First-principles data

Task: estimate the r²SCAN ΔSCF on r²SCAN+rVV10 geometries result for a surface Hf atom (bonded to 6 O, and to Br of the adsorbate; 1.5 Å below the adsorbate-free surface's top heavy atom; one of 2 alike) beside intact adsorbed SiBr4 on hydroxylated m-HfO₂(1̄11) with terminal and bridging OH coverages of 2.3 and 2.3 nm⁻² (0.76 nm⁻² coverage) (remark: its lab check passed, but had no case like this; partly dissociated, with a bond stretched by over 18%; at best metastable, as a reacted form is lower; less sure for a transition metal in a compound).
Answer: core-level Hf 4f7/2 binding-energy shift (relative to the substrate's own line) 0.29 eV, initial-state part of the Hf 4f7/2 shift (relative to the substrate's own line) 0.26 eV and final-state (screening) part of the Hf 4f7/2 shift (relative to the substrate's own line) 0.03 eV